Computed values

monoclinic HfO2 in P21/c, Si on Hf's site next to a vacancy of Hf, charge -3, spin 1/2, about C1 symmetry, nucleus: O with 3 Hf at 2.05 to 2.15 Å, 2.56 Å from the atom with the most spin; HSE; net p spin on the atom (in its PAW sphere) 0.059 electrons
alpha-quartz silica, C-P pair (C_O–P_Si), charge +1, spin 1, about C1 symmetry, nucleus: O with 1 P at 1.53 Å and 1 Si at 1.68 Å, 2.66 Å from the atom with the most spin; HSE; net p spin on the atom (in its PAW sphere) 0.042 electrons
β-silicon nitride in P63/m, Si antisite on the N site, charge 0, spin 1/2, on the N site with 3 Si at a mean 1.73 Å, about C3h symmetry, nucleus: N with 3 Si at 1.76 Å, 2.83 Å from the atom with the most spin, mean of 2 alike; HSE (remark: this charge is never the stable one); net p spin on the atom (in its PAW sphere) 0.056 electrons
wurtzite ZnO in P63mc, Cu on Zn's site next to N on O's site, charge 0, spin 1, about C1 symmetry, nucleus: O with 4 Zn at 1.96 to 1.99 Å, 3.72 Å from the atom with the most spin; HSE; net p spin on the atom (in its PAW sphere) 0.026 electrons